{"formula": "BN", "sg": "#216", "case": "fluorine at the nitrogen position (F_N), charge +2, no free-carrier scattering, 1e20 defects/cm³", "xc": "PBEsol (partly with r²SCAN force constants) + T-matrix and Boltzmann transport", "remark": "the same calculation in r2SCAN missed its lab check on dopants that give free carriers", "average defect scattering rate of 3 THz phonons from mass contrast alone [ns⁻¹]": 0.0037, "average defect scattering rate of 4 THz phonons from mass contrast alone [ns⁻¹]": 0.012, "average defect scattering rate of 6 THz phonons from mass contrast alone [ns⁻¹]": 0.069, "average defect scattering rate of 8 THz phonons from mass contrast alone [ns⁻¹]": 0.25, "average defect scattering rate of 12 THz phonons from mass contrast alone [ns⁻¹]": 2.1, "average defect scattering rate of 16 THz phonons from mass contrast alone [ns⁻¹]": 9.2}
{"formula": "gas-phase ligand exchange MoCp2Cl2 + AlH3 → MoHCp2Cl + AlH2Cl", "xc": "PW6B95-D3(BJ)//ωB97X-D3(BJ)", "remark": "not checked against measurements", "Δ‡H at 298 K (singlet PES, referenced to separated reactants) [kJ mol⁻¹]": -6.4}
{"formula": "pseudomorphic Co overlayer on Au(110)", "xc": "r²SCAN+rVV10", "remark": "this method missed its lab check on wetting; includes a change of the substrate itself; a form with a torn or sheared substrate is lower", "per-atom atomization energy of the first adsorbed monolayer, to free atoms and the bare substrate [eV]": 4.16, "burial energy per atom of the first monolayer, below the substrate's top layer [eV]": -0.10}
{"formula": "bare monoclinic HfO2(-111)", "case": "one impact of a neutral 15 eV Ar atom, incident along the normal, aimed at a point 0.1 Å from the highest Hf atom, on a line that passes 1.69 Å from O at the top and 0.10 Å from Hf 0.9 Å below the top, slab at 0 K, depths below the host's highest atom, negative above it", "xc": "r²SCAN molecular dynamics", "remark": "one trajectory, not a mean", "distance from the projectile to the nearest atom at 51.3 fs [Å]": 2.48, "distance from the projectile to the nearest atom at 62.6 fs [Å]": 2.93, "distance from the projectile to the nearest atom at 73.5 fs [Å]": 3.55}
{"formula": "(10-14) facet of NiCl2", "case": "reaction Ni* + 2 Cl* + pyridine(g) → Ni vacancy + NiCl2(py)(g) (py = pyridine) at a top Ni atom (originally bonded to 5 Cl), 1.44 nm² cell", "xc": "rev-vdW-DF2//r²SCAN+rVV10", "remark": "not checked against measurements", "energy of the overall reaction per atom removed [eV]": 1.56}
{"formula": "gas-phase reaction Rh(hfac)(chd) + H2 → RhH(chd) + Hhfac", "case": "chd: 1,3-cyclohexadiene, hfac: hexafluoroacetylacetonato", "xc": "r²SCAN-D4//PBE0-D3(BJ)", "remark": "not checked against measurements", "ΔH_298K for the reaction [kJ mol⁻¹]": 212.1}
{"formula": "AlEt3 adsorbed on amorphous InGaZnO4 with 6.9 OH per nm²", "case": "coverage 0.86 per nm², intact", "xc": "RPBE-D3//r²SCAN+rVV10", "remark": "not checked against measurements; one small patch, and a learned potential made the glass; counts from the monomer, though the vapour can be largely dimers; the surface is metastable, as it has a lower form; at best metastable, as a reacted form is lower in r2SCAN+rVV10", "E_ad (negative values indicate attraction to the surface) [eV]": -1.70}
{"formula": "Σ13[001](320) symmetrical tilt grain boundary in FCC iridium", "xc": "GGA-PBEsol", "remark": "the same calculation in r2SCAN missed its lab check", "grain boundary formation energy [J m-2]": 2.071}
{"formula": "bilayer of WSSe (S-W-Se from the bottom) on WSSe (Se-W-S from the bottom) in AbA AcA stacking", "case": "sites lettered from the bottom, anions in capitals", "xc": "optB86b-vdW", "remark": "not checked against measurements; sensitive to the choice of valence shells", "total energy relative to the AbA BaB configuration [meV per unit cell]": 68.25, "vertical distance between the nearest atomic planes of adjacent layers [Å]": 3.606}
{"formula": "two-atom system of uncharged Mn and Rb in free space", "case": "lowest electronic state found, spin-unrestricted", "xc": "scalar-relativistic r²SCAN", "total spin squared ⟨S²⟩ at an interatomic distance of 0.25 Å": 0.00, "total spin squared ⟨S²⟩ at an interatomic distance of 0.3 Å": 0.00, "total spin squared ⟨S²⟩ at an interatomic distance of 0.35 Å": 6.00, "total spin squared ⟨S²⟩ at an interatomic distance of 0.4 Å": 6.00, "total spin squared ⟨S²⟩ at an interatomic distance of 0.45 Å": 6.00, "total spin squared ⟨S²⟩ at an interatomic distance of 0.5 Å": 0.00}
{"formula": "PhSH adsorbed on TiN(111), with a full layer of O in the places of the next N, and H on one O in three", "case": "coverage 1.08 per nm², intact", "xc": "vdW-DF2", "remark": "not checked against measurements; an idealized termination", "E_ad (negative values indicate attraction to the surface) [eV]": -0.75}
{"formula": "interstitial H in amorphous In-Ga-Zn oxide (In:Ga:Zn = 1:4:1)", "case": "mean over 3 sites with 1 In + 2 Ga around the hydroxyl's O, Fermi level at the conduction band minimum, against ½H2", "xc": "HSE", "remark": "a learned potential made the glass; not checked against measurements", "E^f (q = +1) [eV]": -0.05}
{"formula": "P adatom layer on the Al-terminated (001) face of the θ phase, CuAl2", "case": "1.46 nm² cell", "xc": "r²SCAN+rVV10//rev-vdW-DF2", "remark": "not checked against measurements; lies above a mixture of thinner and denser layers in rev-vdW-DF2", "ΔE_f per adsorbate at 2.7 nm^-2 vs. PH3(g) and H2(g), mean [eV]": -1.50}
{"formula": "[Hf(C3H6NO2)(OH)3(H2O)](aq)", "case": "octahedral, singlet, ligand bound by 1 amine N and 1 carboxyl O; ligand, in any protonation state: L-alaninate", "xc": "B3LYP-D4/C-PCM with 12 explicit outer waters", "⟨r(Hf–O_carboxyl)⟩ [Å]": 2.156, "average Hf–N(amine) bond length [Å]": 2.387, "mean Hf–OH bond distance [Å]": 2.027, "mean Hf–O(water) bond distance [Å]": 2.249, "hydrogen-bond number N_HB (donor: solute, acceptor: outer waters)": 5, "number of H-bonds accepted from outer-shell waters": 5}
{"formula": "initially bare CoSi2(111), ending in a Si-Co-Si trilayer, after adsorbing 12.8 H per nm²", "case": "1.10 nm² cell", "xc": "r²SCAN+rVV10", "remark": "from a provisional projection", "mean H-Co ICOHP (added H bonded to 1 Co and 1 Si) [eV]": -1.61, "mean H-Co bond order ICOBI (added H bonded to 1 Co and 1 Si)": 0.23, "mean H-Si ICOHP (added H bonded to 1 Co and 1 Si) [eV]": -3.80, "mean H-Si bond order ICOBI (added H bonded to 1 Co and 1 Si)": 0.48}
{"formula": "B2 LuPd", "xc": "GGA-PBEsol", "remark": "not checked against measurements", "total Fermi surface area, summed over both spins [Å⁻²]": 36.8, "average Fermi velocity [×10⁵ m/s]": 8.27, "DOS at E_F [states/(eV atom)]": 0.542}
{"formula": "gaseous AsF2Br", "case": "name: bromodifluoroarsine", "xc": "ωB97M-V//ωB97X-D3(BJ)", "remark": "not checked against measurements", "adiabatic ionisation energy [eV]": 11.05, "adiabatic electron affinity [eV]": 1.43, "anion VDE [eV]": 3.65}
{"formula": "gaseous AlMe(hfac)", "case": "name: (hexafluoroacetylacetonato)(methyl)aluminium", "xc": "PBE0-D3(BJ)//ωB97X-D3(BJ)", "remark": "not checked against measurements", "vertical IE [eV]": 7.45, "adiabatic ionisation energy [eV]": 6.99, "E(neutral) − E(anion) with both at the neutral equilibrium geometry [eV]": 0.83}
{"formula": "bare (110) face of tungsten", "case": "reaction HfCp(NMe2)3 → C11H22HfN3* + H* (by C-H scission; HfCp(NMe2)3 = (cyclopentadienyl)tris(dimethylamido)hafnium) at a full inhibitor layer of hexanethiol (bound by HexSH → C6H13S* + ½ H2; 6.1 per nm²), 1.48 nm² cell, gas at 10 Pa", "xc": "transition-state theory on rev-vdW-DF2//r²SCAN+rVV10", "remark": "not checked against measurements; from a constrained structure, not a true saddle; other bonds change too; the final products' energy is unknown; the inhibitors move aside, over an unknown barrier; with estimated vibrations", "lg(r_net / s⁻¹) per site, competing pathways excluded, T = 150 °C": -146.3, "lg(r_net / s⁻¹) per site, competing pathways excluded, T = 250 °C": -119.7, "lg(r_net / s⁻¹) per site, competing pathways excluded, T = 350 °C": -101.6}
{"formula": "amorphous In-Zn-O with In:Zn = 2:1", "case": "In atom (bonded to 5 O; to 6 O without the defect; 3.25 Å from the defect) at an O vacancy holding one H (charge -1; as H on metal; the missing O was bonded to 3 In; nearest metals In at 2.0 Å, In at 2.0 Å, In at 2.2 Å, In at 3.3 Å and In at 3.8 Å)", "xc": "HSE06 on r²SCAN geometries", "remark": "such values missed their lab check, which had only other elements; a learned potential made the glass; the structure isn't a minimum in HSE06; it may ionize in a larger cell; metals trap two of the electrons, and in HSE06 such forms are almost never as stable as charge +1; includes a lasting rearrangement of the glass", "¹¹⁵In C_Q [MHz]": -308}
{"formula": "organosilicate glass (SiCOH) with CH3/Si = 2/3 (Si27C18O45H54 model)", "case": "one He atom, at one cell's bottleneck, centred 1.88 Å from the nearest atom of the undisturbed glass, closest contact He to H 2.03 Å", "xc": "transition-state theory on r²SCAN+rVV10", "remark": "not checked against measurements; the glass is a bond-switching model; uncertain by an order of magnitude or more; a real film may be far more permeable", "log₁₀ gas permeability in mol·m/(m²·s·Pa), that cell, dilute limit, 25 °C": -16.3, "log₁₀ gas permeability in mol·m/(m²·s·Pa), that cell, dilute limit, 200 °C": -15.1, "log₁₀ gas permeability in mol·m/(m²·s·Pa), that cell, dilute limit, 400 °C": -14.4}
{"formula": "amorphous In-Ga oxide (In:Ga = 1:2)", "case": "11 O atoms (those within 4 Å of the defect) at interstitial H (charge -1; as H on metal; nearest metals In at 1.8 Å, In at 2.0 Å, Ga at 2.8 Å, In at 3.0 Å and In at 3.6 Å)", "xc": "r²SCAN", "remark": "not checked against measurements; a learned potential made the glass; usually not the lowest form at this charge; includes a lasting rearrangement of the glass; without the cell's charged background, about 0.2 eV higher per unit of positive charge", "initial-state ⟨E_B(defect) − E_B(no defect)⟩ for the O 1s level of the same atoms [eV]": -0.17}
{"formula": "HF* dissociation to F* and H* on the Si-terminated (112) surface of tetragonal MoSi2", "xc": "rev-vdW-DF2", "remark": "this method missed its lab check; the surface itself rearranges", "activation energy from the adsorbed reactant [eV]": 0.35, "transition-state energy relative to the gas-phase reactant [eV]": 0.08}
{"formula": "low-cristobalite SiO2(101) with 4.9 single silanol groups per square nanometre", "case": "reaction O-SiMe3* + SiH2(NEt2)2 → O-SiH2(NEt2)* + SiMe3(NEt2) (inhibitor's displacement; following O-H* + SiMe3(NMe2) → O-SiMe3* + HNMe2; the grafted Si is bonded to one O of the surface), 1.63 nm² cell", "xc": "r²SCAN+rVV10", "Bader partial charge of the reacting oxygen atom at the transition state [e]": -1.61, "Bader partial charge of the reacting nitrogen atom at the transition state [e]": -1.57}
{"formula": "loss of one H atom from adsorbed CH3CH(CH3)CH3 to the Ru(10-15) surface, leaving CH3C(CH3)CH3* and H*", "xc": "rev-vdW-DF2", "remark": "this method missed its lab check", "activation energy from the adsorbed reactant [eV]": 0.42, "transition-state energy relative to the gas-phase reactant [eV]": -0.31}
{"formula": "Si(110) with an overlayer of SiO2", "case": "Si dangling bond (backed by three Si, a centre of the Pb family) (charge +1; 1.0 Å into the Si from the interface; nearest its centre are Si at 0.0 Å, Si at 2.3 Å and Si at 2.3 Å) in a stack", "xc": "PBEsol on HSE06 geometries", "remark": "atoms' shifts narrowly missed their lab check; one small model of the interface", "defect-induced initial-state Si 2p binding-energy shift averaged over 2 atoms 3.5 Å from the defect center [eV]": 0.46, "defect-induced Si 2p core-level binding-energy shift without final-state effects, for an individual atom 3.6 Å from the defect centre [eV]": 0.43, "defect-induced O 1s core-level binding-energy shift without final-state effects, for an individual atom 3.7 Å from the defect centre [eV]": 0.34, "defect-induced O 1s core-level binding-energy shift without final-state effects, for an individual atom 3.8 Å from the defect centre [eV]": 0.32, "defect-induced initial-state Si 2p binding-energy shift averaged over 2 atoms 3.9 Å from the defect center (lower-valued of 2 site types at that distance) [eV]": 0.32, "defect-induced ΔE_B(Si 2p) (initial state, one atom 3.9 Å from the defect center, higher of 2 distinct values there) [eV]": 0.41}
{"formula": "the aqueous cleavage of the Ge-Ge bond of Ge(GeH3)(SiH3)(OH)-GeH3 (a cluster model of SiGe) by HF2⁻", "case": "3 further explicit waters, etchant at 1 mol/L, direct path with no adduct", "xc": "ωB97M-V/C-PCM//B3LYP-D4", "remark": "this method missed its lab check; no saddle was found, so a constrained structure stands in for it", "relative Gibbs free energy of TS1 (Ge-F bond making, Ge-Ge bond breaking, 25 °C, separated reactants = 0) [kJ mol⁻¹]": 122.8}
{"formula": "a-In–Ga–Zn–O with cation ratio In:Ga:Zn = 2:2:1", "case": "O atom (neighbours Ga at 1.92 Å (which has 5 O), In at 2.05 Å (5 O), In at 2.12 Å (6 O)), defect-free, quenched sample 4, 1 eV broadening, energy scale calibrated to ZnO's measured peak", "xc": "r²SCAN with a full core hole", "remark": "not checked against measurements; a learned potential made the glass", "X-ray absorption cross-section σ at O K-edge peak 1 of 4 [Mb]": 1.09, "O K-edge absorption cross section at the 2nd of 4 peaks [Mb]": 0.74, "σ_abs at the 3rd of 4 O K-edge peaks [Mb]": 0.72, "σ_peak (O K-edge, peak 4 of 4) [Mb]": 0.38}
{"formula": "surface step H2O* + I* → HI* + OH* on the (111) face of rhodium", "xc": "r²SCAN+rVV10//rev-vdW-DF2", "remark": "not checked against measurements; the slab's lower magnetic state isn't used", "reaction energy relative to isolated adsorbed species, without coadsorbate interactions [eV]": 2.09}
{"formula": "2H-WS2", "sg": "#194", "case": "hydrogen interstitial defect next to a hydrogen interstitial defect (H_i–H_i), 2H polytype, at the measured lattice, charge 0, atom: S with 3 W at 2.38 to 2.40 Å, 2.1 Å from the defect", "xc": "r²SCAN", "QTAIM atomic charge of S in the ground state [e]": -0.68, "Bader charge difference Δq of S (defective minus pristine crystal) [e]": 0.00}
{"formula": "Mo native oxide, modeled as a-MoO3 with 4.1 OH/nm²", "case": "reaction O-H* + Mo(NtBu)2(NMe2)2 → O-Mo(NtBu)2(NMe2)* + HNMe2 (Mo(NtBu)2(NMe2)2 = bis(tert-butylimido)bis(dimethylamido)molybdenum), 1.46 nm² cell, gas at 10 Pa", "xc": "transition-state theory on rev-vdW-DF2//r²SCAN+rVV10", "remark": "this method missed its lab check on sticking probabilities; an electron probably moves on adsorption; an upper limit; no saddle was found; one patch of a glass that a learned potential made; the adsorbed molecule is an ion", "lg(r_net / s⁻¹) per site, competing pathways excluded, T = 150 °C": 4.2, "lg(r_net / s⁻¹) per site, competing pathways excluded, T = 250 °C": 4.1, "lg(r_net / s⁻¹) per site, competing pathways excluded, T = 350 °C": 4.1, "lg(r_net / s⁻¹) per site, competing pathways excluded, T = 450 °C": 4.0}
{"formula": "gaseous CH3N(CH3)CH2CHCH2", "xc": "PBE0-D3(BJ)", "magnitude of the electric dipole moment, μ [D]": 0.52, "E(HOMO) [eV]": -6.29, "calculated H-L gap [eV]": 6.16, "zero-point correction [kJ mol⁻¹]": 403.8, "S_m° (T = 298 K) [J/(mol K)]": 352}